First-principles data

At the DFT (r2SCAN) level, MnRu2Ti3 [#123] shows a plasma energy ħω_p of 3.36 eV, a root-mean-square Fermi velocity of 4.62 ×10⁵ m/s, an electrical resistivity times electron MFP of 20.9 ×10⁻¹⁶ Ω m², a plasma frequency along the direction where it is lowest of 1.79 eV, a largest principal value of ωp of 3.92 eV and a best-axis ρλ of 15.4 ×10⁻¹⁶ Ω m².

According to r2SCAN+rVV10, Br5KPbSn [#15] has an E_f of -1.15 eV per atom.